DFT results

WC predicts that tetragonal GaAl<sub>3</sub>P<sub>2</sub>As<sub>2</sub> in I4/mmm (remark: doubtful: it includes the strain energy of another functional's geometry) has an energy of mixing from Al2PAs and Ga2PAs in the P4/mmm structure of 11.92 meV/atom.